Calculations on oxygen-vacancy–nitrogen complex near the amorphous HfO2/amorphous SiO2 interface (model no. 2) (at a depth of 0.3 Å in amorphous HfO2 from interface 1) with HISS (remark: one site in one model; a lower structure may be missing; the passivant doesn't stay bonded at the defect; includes a wider rearrangement of the stack; its depth differs with its charge; not checked against measurements) yield an E_bind of N (isolated-atom reference, positive = stable against loss of the atom), EF at the amorphous HfO2 VBM of 6.16 eV.